Calculated properties

RhSb3 (Im-3) by DFT (r2SCAN) => cohesive energy 3.69 eV per atom
Sr4V2O4(Se2O5)(SeO3)4 (Fdd2) by DFT (r2SCAN) => cohesive energy 4.69 eV per atom
WB4 (P63/mmc) by DFT (r2SCAN) => cohesive energy 6.79 eV per atom
nickel(II) oxide (NiO) (Fm3̄m), structure from r2SCAN with a Hubbard U correction by RPA => cohesive energy 4.48 eV per atom; vs measured: cohesive energy = 4.8 eV per atom